First-principles data

Calculations on Si in Ia-3, No. 206 with HSE06 hybrid DFT yield a computed bandgap energy of 0.0 eV. In the lab, Si (Ia-3) shows a band gap of 0.03 eV (BC8, direct). With DFT-LDA, we obtain for CdAl4P4Te in R3m (remark: doubtful: the gap is so narrow that the bands may be crossed or inverted) a computed bandgap energy of 0.1 eV. With HSE06 hybrid DFT, we obtain for Hg2OS in Cm, No. 8 a computed bandgap energy of 0.0 eV. Calculations on BrCl4ISTl2 in I4mm, No. 107 with TM yield a computed bandgap energy of 1.2 eV. With DFT-LDA, we obtain for Ruddlesden-Popper Ba2O4Sn in I4/mmm, No. 139 a computed bandgap energy of 2.8 eV. Calculations on MgCdSSe in Pmm2 with HSE06 hybrid DFT yield a computed bandgap energy of 2.6 eV. Calculations on In2STe2 in Cm with DFT (PBEsol) yield a computed bandgap energy of 0.9 eV. With HSE06 hybrid DFT, we obtain for At3Ba4BrH4 in I4mm, No. 107 a computed bandgap energy of 3.8 eV. Calculations on KNaTiF6 in P312 (+3% biaxial strain in the (10-10) plane, other dimensions held) with evGW0@r²SCAN yield a computed bandgap energy of 11.1 eV. Calculations on Sr2MnCdO2Se2 in Cm with HSE06 hybrid DFT yield a computed bandgap energy of 2.6 eV. Calculations on intermetallic Ti2NbZn in I4/mmm, No. 139 with HSE06 hybrid DFT yield a computed bandgap energy of 0.0 eV. Calculations on InGa3P4 (indium gallium phosphide) in R3m, No. 160 with optB86b-vdW yield a computed bandgap energy of 0.9 eV. Calculations on Na3OI in Pm-3m with LC-ωPBE yield a computed bandgap energy of 8.7 eV. Calculations on In4NSb3 in P3m1, No. 156 with HSE06 hybrid DFT yield a computed bandgap energy of 0.0 eV. Calculations on Cu4S4SeSi2Te in Cm, No. 8 with DD-RSH-CAM yield a computed bandgap energy of 1.8 eV. Calculations on CsLiCdO2 in P3m1 with r²SCAN0+SOC yield a computed bandgap energy of 3.8 eV. With HSE06 hybrid DFT, we obtain for Rb2AsAgCl6 in Fm-3m (on the lattice of Rb2ScAgCl6) a computed bandgap energy of 2.2 eV. With TM, we obtain for Ge3S2Se4 in P-3m1 a computed bandgap energy of 0.0 eV. With HSE06 hybrid DFT, we obtain for intermetallic AgCu2Al in Ama2, No. 40 a computed bandgap energy of 0.0 eV. With r2SCAN meta-GGA, we obtain for AlHg3La3Mg2Y3 in Imm2, No. 44 a computed bandgap energy of 0.0 eV. Calculations on RhAs in Pnma with HISS+SOC yield a computed bandgap energy of 0.0 eV. Experiment gives it a band gap of 0 eV (B31, a metal, no gap). Calculations on ScIn2N3 in Imm2 with HSE06 hybrid DFT yield a computed bandgap energy of 2.1 eV. With HSE06 hybrid DFT, we obtain for CaIn2Ge2 (calcium indium germanide) in C2/m, No. 12 a computed bandgap energy of 0.0 eV. With GLLB-SC, we obtain for STeZn2 in R3m, No. 160 a computed bandgap energy of 0.9 eV. In the lab, ZnS0.5Te0.5 (alloy) shows a band gap of 2.36 eV.